Calculated properties

- clean tungsten (110) surface, reaction [C2H5O]* + HfI4 → I* + [C2H5O]HfI3 at a full inhibitor layer of ethanol (bound by EtOH → C2H5O* + ½ H2; 6.7 per nm²), less one molecule per cell,, 1.48 nm² cell, gas at 10 Pa: transition-state theory on optB88-vdW//r2SCAN+rVV10 (remark: not checked against measurements; from a constrained structure, not a true saddle; the reference layer relaxed to a lower form; the separated products may be too high; the top may be a constrained point on the way into the layer; with estimated vibrations) log10 of the net rate per site in s⁻¹ at 250 °C, ignoring competing reactions -16.8, log10 of the net rate per site in s⁻¹ at 350 °C, ignoring competing reactions -14.4
- bare Ru(10-10), reaction HfCl4 → HfCl3* + Cl* at a full inhibitor layer of (dimethylamino)trimethylsilane (bound by SiMe3(NMe2) → SiC5H14N* + ½ H2; 2.2 per nm²), 0.92 nm² cell, gas at 10 Pa: transition-state theory on r2SCAN+rVV10 (remark: not checked against measurements; from a constrained structure, not a true saddle; r2SCAN+rVV10's magnetism here may be an artefact; the rate leaves out the wait in a deeper state, so may be far too fast; the top may be a constrained point on the way into the layer; with estimated vibrations) log10 of the net rate per site in s⁻¹ at 150 °C, ignoring competing reactions 4.0, log10 of the net rate per site in s⁻¹ at 250 °C, ignoring competing reactions 3.5, log10 of the net rate per site in s⁻¹ at 350 °C, ignoring competing reactions 2.9
- amorphous Si2N2O with surface coverages of 1.7 nm⁻² for NH2, 3.4 nm⁻² for OH and 3.4 nm⁻² for NH, reaction N-H* + Hf(OtBu)4 → N-Hf(OtBu)3* + tBuOH (Hf(OtBu)4 = tetrakis(tert-butoxo)hafnium), 1.18 nm² cell, gas at 10 Pa: transition-state theory on ωB97M-V//r2SCAN+rVV10 (remark: r2SCAN+rVV10 missed its lab check on sticking probabilities; a lower, reacted state exists; crowded by its periodic images; its edge-sharing tetrahedra may be unusually reactive; one patch of a glass that a learned potential made; the slab has a lower form; with estimated vibrations) log10 of the net rate per site in s⁻¹ at 150 °C, ignoring competing reactions 2.3, log10 of the net rate per site in s⁻¹ at 250 °C, ignoring competing reactions 0.7, log10 of the net rate per site in s⁻¹ at 350 °C, ignoring competing reactions -0.4, log10 of the net rate per site in s⁻¹ at 450 °C, ignoring competing reactions -1.1
- amorphous RuO2 film on Ru(0001) bearing 3.8 OH/nm² (model of the native oxide on Ru), reaction [C5H7O2]* + Ru(EtCp)2 → EtCp* + [C5H7O2]Ru(EtCp)* (Ru(EtCp)2 = bis(ethylcyclopentadienyl)ruthenium) at a full inhibitor layer of acetylacetone (enol) (bound by Hacac + OH* → C5H7O2* + H2O; 2.5 per nm²), less one molecule per cell,, 1.57 nm² cell, gas at 10 Pa: transition-state theory on r2SCAN+rVV10 (remark: not checked against measurements; from a constrained structure, not a true saddle; its electronic state is in doubt; one patch of a glass that a learned potential made; the final products' energy is unknown; with estimated vibrations) log10 of the net rate per site in s⁻¹ at 150 °C, ignoring competing reactions -33.4, log10 of the net rate per site in s⁻¹ at 250 °C, ignoring competing reactions -26.9, log10 of the net rate per site in s⁻¹ at 350 °C, ignoring competing reactions -22.7
- amorphous HfO2 with 6.7 OH/nm², reaction O-H* + ZnEt2 → O-ZnEt* + C2H6 (ZnEt2 = diethylzinc), 1.19 nm² cell, gas at 10 Pa: transition-state theory on HSE06-D3(BJ)//r2SCAN+rVV10 (remark: r2SCAN+rVV10 missed its lab check on sticking probabilities; one patch of a glass that a learned potential made) log10 of the net rate per site in s⁻¹ at 150 °C, ignoring competing reactions 4.1, log10 of the net rate per site in s⁻¹ at 250 °C, ignoring competing reactions 3.5, log10 of the net rate per site in s⁻¹ at 350 °C, ignoring competing reactions 2.8, log10 of the net rate per site in s⁻¹ at 450 °C, ignoring competing reactions 2.3
- bare TiN(100), reaction [CHO2]* + Mo(CO)6 → [CHO2]Mo(CO)5* + CO at a full inhibitor layer of HCOOH (bound by HCOOH → CHO2* + ½ H2; 5.6 per nm²), 1.78 nm² cell, gas at 10 Pa: transition-state theory on r2SCAN+rVV10 (remark: not checked against measurements; from a constrained structure, not a true saddle; its electronic state is in doubt; with estimated vibrations) log10 of the net rate per site in s⁻¹ at 150 °C, ignoring competing reactions -19.3, log10 of the net rate per site in s⁻¹ at 250 °C, ignoring competing reactions -16.0, log10 of the net rate per site in s⁻¹ at 350 °C, ignoring competing reactions -13.7
- amorphous SiO2 with 4.1 OH/nm², reaction O-H* + TiI4 → O-TiI3* + HI at a full inhibitor layer of (dimethylamino)trimethylsilane (bound by SiMe3(NMe2) + H* → SiC3H9* + C2H7N; 2.8 per nm²), less one molecule per cell,, 1.45 nm² cell, gas at 10 Pa: transition-state theory on optB88-vdW//r2SCAN+rVV10 (remark: not checked against measurements; one patch of a glass that a learned potential made; the slab has a lower form; with estimated vibrations) log10 of the net rate per site in s⁻¹ at 250 °C, ignoring competing reactions -1.8, log10 of the net rate per site in s⁻¹ at 400 °C, ignoring competing reactions -1.6, log10 of the net rate per site in s⁻¹ at 550 °C, ignoring competing reactions -1.4
- bare Cu(111), reaction [C4H9S]* + Ru(EtCp)(dmpd) → dmpd* + [C4H9S]Ru(EtCp) (Ru(EtCp)(dmpd) = (2,4-dimethylpentadienyl)(ethylcyclopentadienyl)ruthenium) at a full inhibitor layer of butanethiol (bound by BuSH → C4H9S* + ½ H2; 6.1 per nm²), less one molecule per cell,, 1.48 nm² cell, gas at 10 Pa: transition-state theory on optB88-vdW//r2SCAN+rVV10 (remark: not checked against measurements; an inhibitor lifts off the surface, over an unknown barrier; from a constrained structure, not a true saddle; its electronic state is in doubt; the final products' energy is unknown; with estimated vibrations) log10 of the net rate per site in s⁻¹ at 150 °C, ignoring competing reactions -47.9, log10 of the net rate per site in s⁻¹ at 250 °C, ignoring competing reactions -38.9, log10 of the net rate per site in s⁻¹ at 350 °C, ignoring competing reactions -32.8
- bare CoSi2(111) with the surface stacking sequence Si/Co/Si, reaction Ru(tmm)(CO)3 → Ru(tmm)(CO)2* + CO* (Ru(tmm)(CO)3 = tricarbonyl(trimethylenemethane)ruthenium) at a full inhibitor layer of (dimethylamino)trimethylsilane (bound by SiMe3(NMe2) → SiC5H14N* + H*; 2.7 per nm²), 1.10 nm² cell, gas at 10 Pa: transition-state theory on optB88-vdW//r2SCAN+rVV10 (remark: not checked against measurements; a higher saddle may lie on the way; a spectator ligand has slipped on or left its metal; from a constrained structure, not a true saddle; the product can fall back, so it assumes a further step that takes 1 s; the top may be a constrained point on the way into the layer; with estimated vibrations) log10 of the net rate per site in s⁻¹ at 150 °C, ignoring competing reactions -37.7, log10 of the net rate per site in s⁻¹ at 250 °C, ignoring competing reactions -33.5, log10 of the net rate per site in s⁻¹ at 350 °C, ignoring competing reactions -30.7
- a-WO3 with 4.1 OH/nm² (W native oxide model), reaction O-H* + MoO2Cl2 → O-MoO2Cl* + HCl at a full inhibitor layer of butylphosphonic acid (bound by BuPO3H2 + OH* → PC4H10O3* + H2O; 1.4 per nm²), less one molecule per cell,, 1.46 nm² cell, gas at 10 Pa: transition-state theory on optB88-vdW//r2SCAN+rVV10 (remark: not checked against measurements; a lower path may exist; from a constrained structure, not a true saddle; one patch of a glass that a learned potential made; the constraint may raise the top; with estimated vibrations) log10 of the net rate per site in s⁻¹ at 250 °C, ignoring competing reactions 1.0, log10 of the net rate per site in s⁻¹ at 400 °C, ignoring competing reactions 0.6, log10 of the net rate per site in s⁻¹ at 550 °C, ignoring competing reactions 0.4
- non-crystalline Si3N4 with areal densities of 4.3 F and 4.3 NH per square nanometre, reaction N-H* + Hf(OtBu)4 → N-Hf(OtBu)3* + tBuOH (Hf(OtBu)4 = tetrakis(tert-butoxo)hafnium), 1.16 nm² cell, gas at 10 Pa: transition-state theory on r2SCAN+rVV10 (remark: this method missed its lab check on sticking probabilities; crowded by its periodic images; its edge-sharing tetrahedra may be unusually reactive; one patch of a glass that a learned potential made; the slab has a lower form) log10 of the net rate per site in s⁻¹ at 150 °C, ignoring competing reactions 1.5, log10 of the net rate per site in s⁻¹ at 250 °C, ignoring competing reactions 0.1, log10 of the net rate per site in s⁻¹ at 350 °C, ignoring competing reactions -0.7, log10 of the net rate per site in s⁻¹ at 450 °C, ignoring competing reactions -1.4
- (2×1)-O/Mo(110) with 1/2 ML of O at 3-fold sites, reaction [C4H9S]* + Hf(NMe2)4 → NMe2* + [C4H9S]Hf(NMe2)3 (Hf(NMe2)4 = tetrakis(dimethylamido)hafnium) at a full inhibitor layer of butanethiol (bound by BuSH → C4H9S* + ½ H2; 5.0 per nm²), 1.82 nm² cell, gas at 10 Pa: transition-state theory on optB88-vdW//r2SCAN+rVV10 (remark: not checked against measurements; from a constrained structure, not a true saddle; the final products' energy is unknown; with estimated vibrations) log10 of the net rate per site in s⁻¹ at 150 °C, ignoring competing reactions -39.0, log10 of the net rate per site in s⁻¹ at 250 °C, ignoring competing reactions -33.0, log10 of the net rate per site in s⁻¹ at 350 °C, ignoring competing reactions -28.9
- product state of O-H* + Ru(EtCp)(NC4H4) → O-Ru(EtCp)* + pyrrole on a-TiO2 at 4.1 OH nm⁻², reaction Ru(EtCp)* + H2 → RuH(EtCp)* + H* (with that H on an atom that held the fragment), 1.46 nm² cell, gas at 10 Pa: transition-state theory on HSE06-D3(BJ)//r2SCAN+rVV10 (remark: not checked against measurements; one patch of a glass that a learned potential made; the path runs on past a lower product; the product can fall back, so it assumes a further step that takes 1 s; with estimated vibrations) log10 of the net rate per site in s⁻¹ at 150 °C, ignoring competing reactions -20.6, log10 of the net rate per site in s⁻¹ at 250 °C, ignoring competing reactions -18.6, log10 of the net rate per site in s⁻¹ at 350 °C, ignoring competing reactions -17.3, log10 of the net rate per site in s⁻¹ at 450 °C, ignoring competing reactions -16.3
- amorphous InGaZnO4 with 6.9 OH/nm², reaction O-H* + Hf(NEtMe)4 → O-Hf(NEtMe)3* + HNEtMe (Hf(NEtMe)4 = tetrakis(ethylmethylamido)hafnium), 2.33 nm² cell, gas at 10 Pa: transition-state theory on HSE06-D3(BJ)//r2SCAN+rVV10 (remark: r2SCAN+rVV10 missed its lab check on sticking probabilities; includes a rearrangement of the surface; one patch of a glass that a learned potential made; other bonds change too; the adsorbed molecule has a nearly broken bond; the slab has a lower form) log10 of the net rate per site in s⁻¹ at 150 °C, ignoring competing reactions 4.1, log10 of the net rate per site in s⁻¹ at 250 °C, ignoring competing reactions 4.1, log10 of the net rate per site in s⁻¹ at 350 °C, ignoring competing reactions 4.0, log10 of the net rate per site in s⁻¹ at 450 °C, ignoring competing reactions 4.0
- Si0.5Ge0.5(100) with OH on each dimer's Si and H on its Ge, on alternate sides of the row, reaction Ru(EtCp)2 → Ru(EtCp)* + EtCp* (with further changes of bonds, opening one of the surface's Si-Ge bonds; Ru(EtCp)2 = bis(ethylcyclopentadienyl)ruthenium), 1.22 nm² cell, gas at 10 Pa: transition-state theory on HSE06-D3(BJ)//r2SCAN+rVV10 (remark: r2SCAN+rVV10 missed its lab check on sticking probabilities; a higher saddle may lie on the way; crowded by its periodic images; one random arrangement of the alloy; other bonds change too; the product can fall back, so it assumes a further step that takes 1 s; with estimated vibrations) log10 of the net rate per site in s⁻¹ at 150 °C, ignoring competing reactions -32.2, log10 of the net rate per site in s⁻¹ at 250 °C, ignoring competing reactions -26.6, log10 of the net rate per site in s⁻¹ at 350 °C, ignoring competing reactions -24.3, log10 of the net rate per site in s⁻¹ at 450 °C, ignoring competing reactions -22.9
- wurtzite-structure (B4) CoO(0001) with 5.7 bridging OH per nm², standing in for the native oxide of cobalt, reaction O-H* + Ru(EtCp)2 → O-Ru(EtCp)* + EtCpH (Ru(EtCp)2 = bis(ethylcyclopentadienyl)ruthenium) at a full inhibitor layer of butylphosphonic acid (bound by BuPO3H2 → PC4H10O3* + H*; 2.8 per nm²), 1.40 nm² cell, gas at 10 Pa: transition-state theory on HSE06-D3(BJ)//r2SCAN+rVV10 (remark: not checked against measurements; an unconfirmed saddle; other bonds change too; the separated products may be too high; with estimated vibrations) log10 of the net rate per site in s⁻¹ at 150 °C, ignoring competing reactions -43.2, log10 of the net rate per site in s⁻¹ at 250 °C, ignoring competing reactions -35.1, log10 of the net rate per site in s⁻¹ at 350 °C, ignoring competing reactions -29.7
- hydroxylated monoclinic ZrO2(-111), with 4.5 bridging OH per nm², reaction Ru(acac)2(CO)2 → Ru(acac)(CO)2* + acac* (Ru(acac)2(CO)2 = bis(acetylacetonato)dicarbonylruthenium), 1.33 nm² cell, gas at 10 Pa: transition-state theory on ωB97M-V//r2SCAN+rVV10 (remark: r2SCAN+rVV10 missed its lab check on sticking probabilities; a higher saddle may lie on the way; crowded by its periodic images; includes a rearrangement of the surface; the adsorbed molecule has a nearly broken bond; the product can fall back, so it assumes a further step that takes 1 s) log10 of the net rate per site in s⁻¹ at 150 °C, ignoring competing reactions -2.1, log10 of the net rate per site in s⁻¹ at 250 °C, ignoring competing reactions 0.9, log10 of the net rate per site in s⁻¹ at 350 °C, ignoring competing reactions 1.3, log10 of the net rate per site in s⁻¹ at 450 °C, ignoring competing reactions -1.0
- amorphous Al2O3 with 7.2 OH/nm², reaction [C6H5N]H* + InMe3 → [C6H5N]InMe2* + CH4 (InMe3 = trimethylindium) at a full inhibitor layer of aniline (bound by aniline + OH* → C6H6N* + H2O; 4.5 per nm²), less one molecule per cell,, 1.11 nm² cell, gas at 10 Pa: transition-state theory on HSE06-D3(BJ)//r2SCAN+rVV10 (remark: not checked against measurements; one patch of a glass that a learned potential made; the slab has a lower form; with estimated vibrations) log10 of the net rate per site in s⁻¹ at 150 °C, ignoring competing reactions -6.6, log10 of the net rate per site in s⁻¹ at 250 °C, ignoring competing reactions -5.7, log10 of the net rate per site in s⁻¹ at 350 °C, ignoring competing reactions -5.0
- bare TaN(100), cubic phase, distorted, reaction MoO2Cl2 → MoO2Cl* + Cl* at a full inhibitor layer of (dimethylamino)trimethylsilane (bound by SiMe3(NMe2) → SiC5H14N* + ½ H2; 1.9 per nm²), 1.54 nm² cell, gas at 10 Pa: transition-state theory on rev-vdW-DF2//r2SCAN+rVV10 (remark: not checked against measurements; an unconfirmed saddle; its electronic state is in doubt; the ideal slab's distortion is peculiar to this cell; the product can fall back, so it assumes a further step that takes 1 s; with estimated vibrations) log10 of the net rate per site in s⁻¹ at 250 °C, ignoring competing reactions 0.6, log10 of the net rate per site in s⁻¹ at 400 °C, ignoring competing reactions 0.6, log10 of the net rate per site in s⁻¹ at 550 °C, ignoring competing reactions 0.7
- (2×1)-reconstructed Si(100) with each dimer capped by one NH2 and one H (NH2 groups all on the same side of the row), reaction N-H* + HfCp(NMe2)3 → N-Hf(C5H5)(NMe2)2* + HNMe2 (HfCp(NMe2)3 = (cyclopentadienyl)tris(dimethylamido)hafnium), 1.18 nm² cell, gas at 10 Pa: transition-state theory on optB88-vdW//r2SCAN+rVV10 (remark: r2SCAN+rVV10 missed its lab check on sticking probabilities) log10 of the net rate per site in s⁻¹ at 150 °C, ignoring competing reactions -1.0, log10 of the net rate per site in s⁻¹ at 250 °C, ignoring competing reactions -1.7, log10 of the net rate per site in s⁻¹ at 350 °C, ignoring competing reactions -2.3, log10 of the net rate per site in s⁻¹ at 450 °C, ignoring competing reactions -2.6